Simulation summary

band alignment (HSE06, as a correction to r2SCAN+rVV10) gives the (110) B3 aluminum antimonide surface a margin for making hydrogen at pH 7 by HSE06 of 0.57 eV, a margin for making oxygen at pH 7 by HSE06 of -0.09 eV and a limiting margin for splitting neutral water by HSE06 at the most stable face of -0.09 eV.